Computed values

Calculations on the Zr$_{Y}$–Zr$_{Y}$ complex in cubic Y$_{2}$O$_{3}$ (Ia$\bar{3}$) (charge 0, on the Y site with 6 O at 2.25 to 2.33 Å, atom: O with 2 Zr at 2.15 Å and 2 Y at 2.26 to 2.33 Å, 2.2 Å from the defect) with DFT (r2SCAN) yield an O Bader charge q (ground state) of -1.42 e and a change in O Bader charge relative to the perfect crystal of 0.05 e. Calculations on the O$_{i}$–Hf$_{Zr}$ complex in monoclinic ZrO$_{2}$ (charge state +2) with DFT (r2SCAN) yield a Bader effective charge of an individual O atom at a distance of 2.9 Å from the defect center of -0.68 e, a Bader effective charge of an individual Zr atom at a distance of 3.1 Å from the defect center of 2.63 e, an average Bader charge of 2 O atoms 3.1 Å from the defect center of -1.35 e, a Bader effective charge of an individual Zr atom at a distance of 3.2 Å from the defect center of 2.66 e, a Bader effective charge of an individual O atom at a distance of 3.3 Å from the defect center of -1.34 e and a Bader effective charge of an individual O atom at a distance of 3.4 Å from the defect center of -1.27 e. Calculations on an O atom (bonded to 4 Hf at 2.08 to 2.50 Å; 2.6 Å from the defect's centre; 3.7 Å into the amorphous HfO2 from the electrode's outer plane) at interstitial O (1.4 Å outside the electrode's outer plane) in a stack of W(110)/a-HfO$_{2}$/W(110) stack with 6.2 extra O atoms per nm² with DFT (r2SCAN) (remark: one small model of the interface; the stack has a lower, rebuilt form) yield a ground-state QTAIM charge of O of -1.35 e and a change in the atom's electron count on creating its core hole, for bands within about 1 eV of the Fermi level of 0.00. With r²SCAN on r²SCAN+rVV10 geometries, we obtain for a surface O atom (bonded to H and 2 La, and to Zr of the adsorbate; 0.1 Å above the adsorbate-free surface's top heavy atom) beside the adsorbed product of the step O-H* + Zr(NMe2)4 → O-Zr(NMe2)3* + HNMe2 on La$_{2}$O$_{3}$(0001) (hexagonal, hydroxylated, 10.0 OH/nm²) (adsorption density 0.83 nm⁻²) (remark: one of several forms of this termination; the surface is metastable, as it has a lower form; the product may have lower forms; a little less sure, as it converged slowly) a Bader charge of O with the core hole (hole charge included) of -0.83 e. Calculations on the Ta$_{Hf}$–Sr$_{Hf}$ complex in monoclinic HfO$_{2}$ (P2$_{1}$/c) (charge -1, atom: O with 1 Ta at 1.94 Å, 1 Hf at 1.99 Å and 1 Sr at 2.28 Å, 1.9 Å from the defect) with DFT (r2SCAN) yield an O Bader charge q (ground state) of -1.24 e and a change in O Bader charge relative to the perfect crystal of 0.05 e. Calculations on a surface O atom (bonded to 2 Ga, and to Zn of the adsorbate; 0.1 Å below the adsorbate-free surface's top heavy atom) beside reacted ZnEt2 (split into C2H5Zn (on Ga and O) and C2H5 (on Ga)) on bare β-Ga2O3(010) (coverage 0.73 per nm²) with r²SCAN on r²SCAN+rVV10 geometries (remark: the surface is metastable, as it has a lower form; other products may be lower) yield a ground-state QTAIM charge of O of -1.26 e and a Bader charge of O with the core hole (hole charge included) of -0.78 e. Calculations on Mg on Hf's site next to Sr on Hf's site in HfZrO4 (Pc) (polar orthorhombic phase, Hf and Zr in alternate (001) planes, charge 0, atom: O with 1 O at 1.51 Å, 1 Mg at 1.99 Å, 1 Zr at 2.23 Å and 1 Sr at 2.90 Å, 2.0 Å from the defect) with DFT (r2SCAN) yield an O Bader charge q (ground state) of -0.76 e and a change in O Bader charge relative to the perfect crystal of 0.56 e. Calculations on P-site O at the (111) ISF in cubic AlP (F$\bar{4}$3m) (charge state +1) with r²SCAN (VASP) yield a Bader charge on O at the site closest to the fault plane of -1.7 e, a minimum O–Al separation for the site nearest the fault plane of 1.925 Å, an O off-site displacement (site nearest the fault plane) of 0.55 Å, a Bader charge of O far from the fault of -1.7 e, a shortest nearest-neighbour distance d(O–Al) at a site remote from the fault of 1.928 Å and a distance of the O atom from its ideal site in the bulk-like region far from the fault of 0.52 Å. With DFT (r2SCAN), we obtain for Si on Al's site next to Zn on Al's site in alpha-Al2O3 (R-3c) (charge 0, atom: O with 1 Si at 1.82 Å, 2 Al at 1.84 to 1.88 Å and 1 Zn at 2.25 Å, 1.8 Å from the defect) an O Bader charge q (ground state) of -1.64 e and a change in O Bader charge relative to the perfect crystal of 0.04 e. Calculations on the F$_{i}$–Zr$_{In}$ complex in bixbyite In$_{2}$O$_{3}$ (Ia$\bar{3}$) (q = 0, 6-fold coordinated In site, host In–O bond lengths 2.13–2.23 Å) with DFT (r2SCAN) yield a Bader effective charge of an individual O atom at a distance of 5.8 Å from the defect center of -1.29 e. With r²SCAN on r²SCAN+rVV10 geometries, we obtain for an O atom (in O2; bonded to O, and to Ga of the surface; accepting an H bond from N) of reacted O3 (split into H2NO (with NH2 from the slab, with no bond to the surface) and O2 (on Ga)) on GaN(10$\bar{1}$0) with one NH$_{2}$ adsorbed at each top-layer Ga site and one H at each top-layer N site (adsorption density 1.01 nm⁻²) (remark: other products may be lower) a ground-state QTAIM charge of O of -0.60 e, a Bader charge of O with the core hole (hole charge included) of -0.34 e and an increase in the adsorbate's Bader electron population with the core hole (an overestimate of the charge transfer) of 0.48. With r²SCAN on r²SCAN+rVV10 geometries, we obtain for an O atom (in CH3O; bonded to C, and to Ga of the surface) of the adsorbed product of the step MeOH → OMe* + H* (MeOH dissociates at a bond to H) on bare GaAs(110) (coverage 0.74 per nm²) (remark: the product may have lower forms) a ground-state QTAIM charge of O of -1.19 e, a Bader charge of O with the core hole (hole charge included) of -0.71 e and an increase in the adsorbate's Bader electron population with the core hole (an overestimate of the charge transfer) of 0.30. Calculations on an O atom (bonded to H and C; donating an H bond to O) of intact adsorbed hexafluoroacetylacetone (enol) on clean Pd(111) (adsorption density 0.95 nm⁻²) with r²SCAN on r²SCAN+rVV10 geometries yield a ground-state QTAIM charge of O of -1.20 e, a Bader charge of O with the core hole (hole charge included) of -0.77 e and an increase in the adsorbate's Bader electron population with the core hole (an overestimate of the charge transfer) of 0.69. Calculations on an O atom (in a molecule with no bond to the surface; bonded to C and Si; one of 3 alike) of intact adsorbed Si(nPr)(OMe)3 on β-Si3N4(0001) with 6.0 NH2 and 6.0 NH per nm² (coverage 0.67 per nm²) with r²SCAN on r²SCAN+rVV10 geometries yield a ground-state QTAIM charge of O of -1.40 e, a Bader charge of O with the core hole (hole charge included) of -0.78 e, an increase in the adsorbate's Bader electron population with the core hole (an overestimate of the charge transfer) of 0.05 and a spread of initial-state O 1s binding-energy shifts over like sites (maximum minus minimum) of 0.12 eV. Calculations on an O atom (bonded to S) of intact adsorbed MeSO3H on clean Co(0001) (adsorption density 1.19 nm⁻²) with r²SCAN on r²SCAN+rVV10 geometries (remark: at best metastable, as a reacted form is lower) yield a ground-state QTAIM charge of O of -1.30 e, a Bader charge of O with the core hole (hole charge included) of -0.76 e and an increase in the adsorbate's Bader electron population with the core hole (an overestimate of the charge transfer) of 0.40. Calculations on Al on Si's site next to O on C's site in 4H-SiC (P63mc) (4H polytype, charge -1, on the Si site with 4 C at 1.88 to 1.89 Å and the C site with 4 Si at 1.88 to 1.90 Å, atom: O with 2 Si at 1.71 to 1.75 Å and 1 Al at 1.91 Å, part of the defect) with DFT (r2SCAN) yield an O Bader charge q (ground state) of -1.74 e. With DFT (r2SCAN), we obtain for the point defect Au$_{Ti}$ in tetragonal TiSrO$_{3}$ (I4/mcm) (charge -1, atom: O with 1 Ti at 1.95 Å, 1 Au at 2.01 Å and 4 Sr at 2.59 to 2.98 Å, 2.0 Å from the defect) an O Bader charge q (ground state) of -1.18 e and a change in O Bader charge relative to the perfect crystal of 0.13 e. Calculations on interstitial O diffusion in tetragonal MoSi$_{2}$ (I4/mmm) (at the top of the highest barrier on the 3D diffusion pathway, 2 Si neighboring O) with DFT (r2SCAN) yield a QTAIM atomic charge q(O) of -1.72 e and an O Bader volume of 9.1 Å^3. Calculations on K on Sn's site next to a vacancy of O in alpha-SnO (P4/nmm) (charge +1, atom: O with 3 Sn at 2.13 to 2.18 Å and 1 K at 2.62 Å, 2.6 Å from the defect) with DFT (r2SCAN) yield an O Bader charge q (ground state) of -1.31 e and a change in O Bader charge relative to the perfect crystal of 0.01 e. With r²SCAN on r²SCAN+rVV10 geometries, we obtain for an O atom (in ClHOSn; bonded to H and Sn, and to Zn of the surface; donating an H bond to O) of the adsorbed product of the step O-SnCl3* + H2O → O-SnCl2(OH)* + HCl (earlier: SnCl4 binds at O-H and loses Cl as HCl) on hydroxylated (0001) surface of wurtzite ZnO with 5.6 bridging OH groups per nm² (adsorption density 0.92 nm⁻²) (remark: the slab has an unscreened polarization field; the product may have lower forms) a ground-state QTAIM charge of O of -1.31 e, a Bader charge of O with the core hole (hole charge included) of -0.83 e and an increase in the adsorbate's Bader electron population with the core hole (an overestimate of the charge transfer) of 0.31.